First-principles data

reaction CoH(PF3)4(g) + AlH3(N(CH3)3)(g) → CoAl(s) + N(CH3)3(g) + 4 PF3(g) + 2 H2(g) by ωB97M(2) with measured sublimation enthalpies and rev-vdW-DF2's formation energy of the solid (remark: the same calculation in ωB97M-V missed its lab check) => reaction enthalpy at 298 K 3.04 eV
W_2 cluster on the bare TiN(111) surface with Ti as the outermost layer, most stable cluster geometry obtained, surface reaction not included by r2SCAN+rVV10 (remark: this method missed its lab check; the program warned about an electronic state; the slab's magnetism may be an artefact) => binding energy per atom against isolated adatoms (positive if bound) 0.81 eV, energy to detach one atom as an isolated adatom 1.63 eV, energy per atom relative to the bulk metal 2.13 eV, binding energy per atom against free atoms (positive if bound) 6.22 eV
W(110) (clean surface), reaction Hf(NEtMe)4 → C12H31HfN4* + H* (by C-H scission; Hf(NEtMe)4 = tetrakis(ethylmethylamido)hafnium) at a full inhibitor layer of aniline (bound by aniline → C6H6N* + ½ H2; 2.0 per nm²), less one molecule per cell,, slab cell with a surface area of 1.48 nm² by optB88-vdW//r2SCAN+rVV10 (remark: not checked against measurements; an unconfirmed saddle) => transition-state energy (relative to the separated reactants) -1.26 eV, activation barrier (from the adsorbed state) 0.35 eV, shift of the transition-state energy by the inhibitor (inhibited less uninhibited surface, each at its best site) 1.46 eV
F/Ir(111) with 7.9 F atoms nm⁻² adsorbed on the originally clean surface, removal of one surface atom as IrF(g), A = 0.76 nm² per surface cell by r2SCAN+rVV10 (remark: not checked against measurements; an upper bound) => removal energy (at the easiest site found, with any ligands taken from the surface) 7.63 eV
cleavage of the CuCl–F bond in gas-phase CuFCl by PBE0-D3(BJ)//ωB97X-D3(BJ) (remark: not checked against measurements) => bond dissociation energy at 0 K 3.34 eV
oxygen vacancy (V_O) in amorphous indium gallium zinc oxide with In:Ga:Zn = 1:3:6, mean over O sites whose first shell is 2 In + 2 Zn by DFT (r2SCAN) (remark: a learned potential made the glass; not checked against measurements) => energy relative to the average O site (charge +2) -0.17 eV
bare Cu(111) slab, Si atom (bonded to 3 O and C) of intact adsorbed Si(nPr)(OMe)3, at a coverage of 0.67/nm² by PBEsol ΔSCF on r2SCAN+rVV10 geometries (remark: not checked against measurements) => core-level Si 2p3/2 binding-energy shift (relative to Si bonded to 3 O and C in gaseous Si(nPr)(OMe)3, after adding the adsorbate-free surface's work function) 0.04 eV
unsupported 2-cation-layer (010) slab cleaved from ferroelectric o-HfO2 (Pca21), polar along c, each face carrying 2 × 2 F in place of 2 O per 26 Å² by one-shot HSE06 on r2SCAN+rVV10 orbitals and geometries (remark: not checked against measurements) => energy of the crystal that it was cut from relative to the bulk monoclinic (P21/c) phase 71.9 meV per cation